DFT results

Within rev-vdW-DF2//r2SCAN+rVV10, the ligand transfer F* + Hacac → acac* + HF, which hands acac to a top Li atom (originally bonded to 5 F) on LiF(100) surface (1.18 nm² cell) (remark: not checked against measurements; includes a rearrangement after desorption; other bonds change too; the ligand ends on another atom) is found to have a desorption energy of the gaseous product of -0.22 eV. The etch step (*O)SiF3 + FNO(g) → *ONO + SiF4(g) (FNO breaking the last Si-O back bond; once the site has reacted with 2 HF) on amorphous SiO2 slab carrying 4.1 F atoms per nm² of surface (at the Si that starts bonded to F at 1.56, F at 1.57, F at 1.57 and O at 1.60 Å, whose 1.60 Å bond breaks, 1.45 nm² cell) was studied in HSE06-D3(BJ)//r2SCAN+rVV10 (remark: not checked against measurements; a better way to the gas may need less; one patch of a glass that a learned potential made; one site of one small amorphous model; the surface is metastable, as it has a lower form), where its desorption energy of the gaseous product equals 0.09 eV. The etch step (*N)2(*NH)SiBr + H2O(g) → (*N)2(*NH)Si(OH) + HBr(g) (H2O replacing Br) on (0001) face of beta-Si3N4 carrying 6.0 NH2 and 6.0 NH groups per square nanometer (1.50 nm² cell) was studied in HSE06-D3(BJ)//r2SCAN+rVV10 with a ωB97M-V cluster correction (remark: not checked against measurements; a better way to the gas may need less), where its desorption energy of the gaseous product equals 0.42 eV. Within RPBE//r2SCAN+rVV10, the reaction O-H* + Zr(NEtMe)4 → O-Zr(NEtMe)3* + HNEtMe (first ligand exchange) on hydroxylated hexagonal La2O3(0001) surface with 10.0 OH/nm² (1.20 nm² cell) (remark: not checked against measurements; includes a rearrangement after desorption) is found to have a desorption energy of the gaseous product of -1.69 eV. The etch step *Ge + *OH + HBr(g) → *Ge-Br + H2O(g) (HBr turning OH into H2O; once the site has reacted with 1 HBr) on clean rutile GeO2(110) surface (1.07 nm² cell) was studied in rev-vdW-DF2//r2SCAN+rVV10 (remark: not checked against measurements; a better way to the gas may need less; sensitive to the slab's thickness), where its desorption energy of the gaseous product equals 2.00 eV. The etch step *RuBr + *Br → RuBr2(g) (the Ru is an adatom, and takes Br from the terrace) on RuAl(110) with 1.0 Br per nm² on the terrace (1.00 nm² cell) was studied in r2SCAN+rVV10 (remark: not checked against measurements; its electronic state is in doubt; r2SCAN+rVV10's magnetism here may be an artefact; the open-shell product is less sure), where its desorption energy of the gaseous product equals 4.82 eV. Within RPBE//r2SCAN+rVV10, the etch step *OH + *OH → *O + H2O(g) (H2O forming from OH and a neighbouring OH; once the site has reacted with 2 HCl) on adsorbate-free RuO2(110) (1.18 nm² cell) (remark: not checked against measurements; a better way to the gas may need less; its electronic state is in doubt; r2SCAN+rVV10's magnetism here may be an artefact) is found to have a desorption energy of the gaseous product of 1.17 eV. The etch step *OH + *OH → *O + H2O(g) (H2O forming from OH and a neighbouring OH; once the site has reacted with 2 HCl) on uncovered (010) surface of beta-phase Ga2O3 (1.37 nm² cell) was studied in RPBE//r2SCAN+rVV10 (remark: not checked against measurements; includes a rearrangement after desorption; the surface is metastable, as it has a lower form), where its desorption energy of the gaseous product equals 0.96 eV. Within HSE06-D3(BJ)//r2SCAN+rVV10, the reaction Al(CH3)2* + H* → AlCH3* + CH4(g) (elimination from an adsorbed fragment; the group's CH3 leaves with the other site's H) at two bonded surface atoms (In-H and N-Al(CH3)2) on otherwise clean InN(10-10) surface (1.61 nm² cell) (remark: not checked against measurements; its electronic state is in doubt; the surface rearranged as it relaxed) is found to have a desorption energy of the gaseous product of 0.27 eV. Within rev-vdW-DF2//r2SCAN+rVV10, the etch step *TaO + *F → TaOF(g) (the Ta is an adatom, and takes F from the terrace) on Ta(110) whose terrace holds 0.8 F atoms per nm² (1.23 nm² cell) (remark: not checked against measurements) is found to have a desorption energy of the gaseous product of 5.43 eV and a desorption energy of the gaseous product (from its lowest adsorbed form found) of 5.59 eV. Within ωB97M-V//r2SCAN+rVV10, the ligand transfer Cl* + HI → I* + HCl, which hands I to a top Mg atom (originally bonded to 5 Cl) on MgCl2(10-14) (1.56 nm² cell) (remark: not checked against measurements; includes a rearrangement after desorption) is found to have a desorption energy of the gaseous product of -0.16 eV. Within RPBE//r2SCAN+rVV10, the etch step *Ga + *AsH2 + HBr(g) → *Ga-Br + AsH3(g) (HBr turning AsH2 into AsH3, with its Br going to Ga; once the site has reacted with 2 HBr) on adsorbate-free In0.5Ga0.5As(110) (1.46 nm² cell) (remark: not checked against measurements; a better way to the gas may need less; includes a rearrangement after desorption; the alloy is an ordered stand-in) is found to have a desorption energy of the gaseous product of -0.68 eV. Within RPBE//r2SCAN+rVV10, the etch step *CoF + *F → CoF2(g) (the Co is an adatom, and takes F from the terrace) on Co(0001) with 1.2 F per nm² on its terrace (0.84 nm² cell) (remark: not checked against measurements; its electronic state is in doubt; the open-shell product is less sure; the product is barely a minimum) is found to have a desorption energy of the gaseous product of 1.35 eV. Within RPBE//r2SCAN+rVV10, the etch step (*Ge)GeCl3 + Cl(g) → *Ge• + GeCl4(g) (Cl• breaking the last Ge-Ge back bond) on Ge(111) with one H bonded to every outermost Ge atom (1.25 nm² cell) (remark: not checked against measurements; its electronic state is in doubt) is found to have a desorption energy of the gaseous product of -0.18 eV. The etch step *SH + *SH → *S + H2S(g) (H2S forming from SH and a neighbouring SH; once the site has reacted with 2 HF) on bare zinc-blende ZnS(110) (1.22 nm² cell) was studied in rev-vdW-DF2//r2SCAN+rVV10 (remark: not checked against measurements), where its desorption energy of the gaseous product equals 0.67 eV. The etch step *OH + *OH → *O + H2O(g) (H2O forming from OH and a neighbouring OH; once the site has reacted with 2 HCl) on adsorbate-free IrO2(110) (1.20 nm² cell) was studied in r2SCAN+rVV10 (remark: not checked against measurements; a better way to the gas may need less; a structure isn't fully relaxed; its electronic state is in doubt), where its desorption energy of the gaseous product equals 2.37 eV.